First-principles data

r2SCAN run on amorphous InGaZnO4 of low density (5.53 g/cm³), O atom (bonded to 2 Ga and 1 Zn at 1.85 to 1.96 Å), defect-free, quenched sample 4 (remark: such values missed their lab check; a learned potential made the glass) finished: quadrupole coupling C_Q of ¹⁷O = 5.20 MHz, field-gradient asymmetry η = 0.47
HSE06 on r²SCAN geometries run on a-In–Ga–Zn–O with cation ratio In:Ga:Zn = 10:1:1, O atom (bonded to 4 In at 2.11 to 2.33 Å), sample 1, generated by quenching, no defect introduced (remark: such values missed their lab check; a learned potential made the glass; the sign means little, as η is near 1) finished: quadrupole coupling C_Q of ¹⁷O = -2.40 MHz
HSE06 on r²SCAN geometries run on a-In–Ga–Zn–O with cation ratio In:Ga:Zn = 5:1:6, O atom (bonded to 1 In and 3 Zn; 3.49 Å from the defect) (the higher in coupling of 2 such) at an O vacancy holding one H (charge -1; as H on metal; the missing O was bonded to 2 In and 2 Zn; nearest metals Zn at 1.8 Å, In at 2.0 Å, Zn at 2.3 Å, In at 2.7 Å and In at 3.7 Å) (remark: such values missed their lab check; a learned potential made the glass; it may ionize in a larger cell; metals trap two of the electrons, and in HSE06 such forms are almost never as stable as charge +1) finished: quadrupole coupling C_Q of ¹⁷O = 3.18 MHz
HSE06 on r²SCAN geometries run on a-In–Ga–Zn–O with cation ratio In:Ga:Zn = 2:1:1, O atom (bonded to 2 In and 1 Ga; 3.66 Å from the defect) at interstitial H (charge -1; as H on metal; nearest metals In at 1.9 Å, In at 2.0 Å, Ga at 3.2 Å, Ga at 3.3 Å and In at 3.3 Å) (remark: such values missed their lab check; a learned potential made the glass; usually not the lowest form at this charge) finished: quadrupole coupling C_Q of ¹⁷O = 4.88 MHz
r2SCAN run on a-In–Ga–Zn–O with cation ratio In:Ga:Zn = 1:3:6, O atom (bonded to 2 In and 1 Zn; 2.43 Å from the defect) at an O vacancy holding one H (charge -1; as H on metal; the missing O was bonded to 2 In, 1 Ga and 1 Zn; nearest metals In at 2.0 Å, Zn at 2.0 Å, Ga at 2.5 Å, In at 2.6 Å and Zn at 3.1 Å) (remark: such values missed their lab check; a learned potential made the glass; the structure isn't a minimum in HSE06; metals trap two of the electrons, and in HSE06 such forms are almost never as stable as charge +1; includes a lasting rearrangement of the glass) finished: quadrupole coupling C_Q of ¹⁷O = 3.35 MHz, field-gradient asymmetry η = 0.67
HSE06 on r²SCAN geometries run on a-InZnO (In:Zn = 1:2), O atom (bonded to 1 In and 3 Zn; 3.67 Å from the defect) at an O vacancy (charge +2; the missing O was bonded to 3 In and 2 Zn; nearest metals Zn at 2.2 Å, In at 2.4 Å, In at 2.4 Å, Zn at 2.4 Å and In at 2.6 Å) (remark: such values missed their lab check; a learned potential made the glass) finished: quadrupole coupling C_Q of ¹⁷O = 2.27 MHz
r2SCAN run on a-In–Ga–Zn–O with cation ratio In:Ga:Zn = 4:1:1, O atom (bonded to 3 In and 1 Zn; 3.37 Å from the defect) at an O vacancy holding one H (charge +1; as H on metal; the missing O was bonded to 3 In and 1 Zn; nearest metals In at 2.0 Å, In at 2.2 Å, Zn at 2.3 Å, In at 2.4 Å and Zn at 3.2 Å) (remark: such values missed their lab check; a learned potential made the glass; the sign means little, as η is near 1) finished: quadrupole coupling C_Q of ¹⁷O = 1.75 MHz, field-gradient asymmetry η = 0.91
r2SCAN run on a-In–Ga–Zn–O with cation ratio In:Ga:Zn = 2:2:1, O atom (bonded to 1 In, 1 Ga and 1 Zn at 1.82 to 2.17 Å), sample 6, generated by quenching, no defect introduced (remark: such values missed their lab check; a learned potential made the glass) finished: quadrupole coupling C_Q of ¹⁷O = 4.50 MHz, field-gradient asymmetry η = 0.65
r2SCAN run on a-InGaO (In:Ga = 3:1), O atom (of a hydroxyl; neighbours Ga at 1.90 Å (which has 3 O), In at 2.09 Å (6 O); H at 0.972 Å; 0.97 Å from the defect) at interstitial H (charge -1; as a hydroxyl; nearest metals Ga at 2.5 Å, In at 2.6 Å, In at 2.9 Å, Ga at 3.0 Å and In at 3.1 Å) (remark: such values missed their lab check; a learned potential made the glass; metals trap two of the electrons, and in HSE06 such forms are almost never as stable as charge +1; the sign means little, as η is near 1) finished: quadrupole coupling C_Q of ¹⁷O = 6.84 MHz, field-gradient asymmetry η = 0.89
LAK on r²SCAN geometries run on glassy In₂O₃, O atom (bonded to 3 In; 3.82 Å from the defect) at an O vacancy (charge 0; the missing O was bonded to 3 In; nearest metals In at 1.7 Å, In at 2.1 Å, In at 2.3 Å, In at 3.3 Å and In at 4.0 Å) (remark: such values missed their lab check; a learned potential made the glass; the structure isn't a minimum in HSE06; it may ionize in a larger cell) finished: quadrupole coupling C_Q of ¹⁷O = 3.23 MHz
HSE06 on r²SCAN geometries run on a-In–Ga–Zn–O with cation ratio In:Ga:Zn = 1:2:1, O atom (bonded to 2 Ga and 1 Zn; 2.96 Å from the defect) at an O vacancy holding one H (charge +1; as H on metal; the missing O was bonded to 3 Ga; nearest metals Ga at 1.9 Å, Ga at 2.3 Å, Ga at 2.3 Å, Zn at 2.5 Å and Ga at 3.4 Å) (remark: such values missed their lab check; a learned potential made the glass) finished: quadrupole coupling C_Q of ¹⁷O = 2.54 MHz
HSE06 on r²SCAN geometries run on amorphous In-Ga-Zn oxide (In:Ga:Zn = 3:1:2), O atom (bonded to 3 In and 1 Zn; 3.09 Å from the defect) at interstitial H (charge -1; as H on metal; nearest metals Ga at 1.6 Å, In at 2.2 Å, Zn at 3.2 Å, Zn at 3.3 Å and Zn at 3.3 Å) (remark: such values missed their lab check; a learned potential made the glass; usually not the lowest form at this charge; the sign means little, as η is near 1) finished: quadrupole coupling C_Q of ¹⁷O = 1.61 MHz
r²SCAN with semicore states run on amorphous In-Ga-Zn oxide (In:Ga:Zn = 5:1:3), O atom (bonded to 4 In at 2.14 to 2.47 Å), defect-free, quenched sample 4 (remark: such values missed their lab check; a learned potential made the glass) finished: quadrupole coupling C_Q of ¹⁷O = -3.47 MHz
r2SCAN run on amorphous In-Ga-Zn oxide (In:Ga:Zn = 3:1:1), O atom (bonded to 1 Ga and 2 Zn; 2.68 Å from the defect) at an O vacancy (charge +2; the missing O was bonded to 1 In and 3 Zn; nearest metals Zn at 2.2 Å, Zn at 2.6 Å, In at 2.7 Å, Zn at 2.7 Å and Zn at 3.3 Å) (remark: such values missed their lab check; a learned potential made the glass) finished: quadrupole coupling C_Q of ¹⁷O = -4.02 MHz, field-gradient asymmetry η = 0.87
LAK on r²SCAN geometries run on glassy Ga₂O₃, O atom (bonded to 3 Ga; 3.95 Å from the defect) at interstitial H (charge -1; as a hydroxyl; nearest metals Ga at 2.4 Å, Ga at 2.7 Å, Ga at 2.8 Å, Ga at 2.9 Å and Ga at 3.1 Å) (remark: such values missed their lab check; a learned potential made the glass; metals trap two of the electrons, and in HSE06 such forms are almost never as stable as charge +1) finished: quadrupole coupling C_Q of ¹⁷O = 4.73 MHz
HSE06 on r²SCAN geometries run on a-InZnO (In:Zn = 1:1), O atom (bonded to 2 In and 2 Zn; 3.02 Å from the defect) at an O vacancy holding one H (charge +1; as H on metal; the missing O was bonded to 3 In and 1 Zn; nearest metals In at 2.0 Å, In at 2.3 Å, In at 2.5 Å, Zn at 2.6 Å and Zn at 2.6 Å) (remark: such values missed their lab check; a learned potential made the glass) finished: quadrupole coupling C_Q of ¹⁷O = -2.20 MHz